Simulation summary

- Mg-La-Y compound MgLa2Y (I-4m2), (100) facet, 12.3 Å thick: r2SCAN+rVV10 (remark: doubtful: it includes the strain energy of another functional's geometry) surface energy 0.91 J/m2
- CdZn4S3Se2 (I-4m2): PET-OMat-S (machine-learned potential) volume 22.6 Å³/atom
- Pd-Sn compound Pd5Sn (Cmme): GGA-PBEsol energy of formation -0.37 eV/atom
- W4Se3Te5 (P3m1), As substituting for Te (site 3 of 5), 1 in 15: HSE06 hybrid DFT computed gap between filled and empty levels 0.000 eV
- cubic antiperovskite Ca3GeO, Ti_{Ca} center, 1-in-24 replacement: GGA-PBEsol (remark: doubtful: the moment doesn't fit the electron count, so bands are partly filled on this k-mesh) computed gap between filled and empty levels 0.000 eV
- (11-20)-oriented Ga4AlP3As2 surface (R3m), 3.9 Å thick: HSE06 hybrid DFT electron affinity 3.46 eV
- Ca-Pd compound Ca3Pd2 (P4/mbm): GGA-PBEsol density of states within about 0.4 eV of the Fermi level 0.449 states/eV per atom
- Mg-Pt-Ag compound Mg6Pt5Ag (P2/m), (001) facet, 20.5 Å thick: GGA-PBEsol computed band gap 0.00 eV
- Zr-Ti-Cu-Ag compound Zr2Ti2CuAg (P4mm): MS-B86bl computed band gap 0.00 eV
- MgCdS2 (Cm): HSE06 hybrid DFT mean distance from Cd to its 4 nearest neighbours 2.542 Å
- Cs2SnCl6 (cesium hexachlorostannate) (P-3m1), (10-10) facet, 12.5 Å thick: HISS electron affinity 2.91 eV
- Hf5TiC3N3 (P3m1): DFT-LDA density of states within about 0.4 eV of the Fermi level 0.255 states/eV per atom
- Ba3Al2GeSi (Imm2): GGA-PBEsol volume 30.5 Å³/atom
- (10-10)-oriented hexagonal triuranium octoxide surface, 11.7 Å thick: MACE-MPA-0 (machine-learned potential) surface energy 0.65 J/m2
- 4H-Ge (P63/mmc), Te substituting for Ge (site 2 of 2), 1 in 72: r2SCAN+rVV10 computed gap between filled and empty levels 0.000 eV
- MgY8S4 (magnesium yttrium sulfide) (C2/m), neutral C_{i} center, vs. pure elements, 26 atoms/cell: r2SCAN meta-GGA defect formation energy -1.15 eV
- Cs2CuMnI6 (cesium copper manganese iodide) (I4/mmm): r2SCAN meta-GGA largest spin moment on one atom 4.266 μB
- CaZn2Sn2 (I4/mmm): r2SCAN meta-GGA energy of formation -0.28 eV/atom
- CeTi2O6 (cerium titanium oxide) (P-31m): HSE12 mean electron mass 3.00 m_e
- BaInAlTe4 (barium indium aluminum telluride) (P4/nbm): WC computed band gap 0.90 eV
- YMo2Si2C (P4/mmm): GGA-PBEsol density of states within about 0.4 eV of the Fermi level 0.537 states/eV per atom
- Os5Ru4As6 (osmium ruthenium arsenide) (R3): DFT-LDA (remark: doubtful: it includes the strain energy of another functional's geometry) energy of formation 0.38 eV/atom
- BaIrSbF (P4/nmm): GGA-PBEsol density of states within about 0.4 eV of the Fermi level 0.407 states/eV per atom
- Nb-Al compound Nb5Al (Cmmm), (010) facet, 6.8 Å thick: BEEF-vdW (remark: doubtful: it includes the strain energy of another functional's geometry) surface energy 2.58 J/m2